CdPt5 (C2/m, no. 12) / DFT (PBEsol) / V/N: 15.5 Å^3/atom
Sc2PdZn (P4/mmm) / optB88-vdW / density of states N(E) averaged over approximately EF ± 0.4 eV: 0.756 states/eV per atom